Computed values

Calculations on a (10-10)-oriented film of TaMoN2 (t ≈ 8 Å, outermost N atoms replaced with As) with GGA-PBE yield a mean NN distance of 2.231 Å, a thickness between the outermost atoms of 8.415 Å and a nearest-neighbour separation between a substitutional atom and the host film of 2.706 Å.
With GGA-PBEsol, we obtain for SiGeC2 in #115 a static relative permittivity of 11.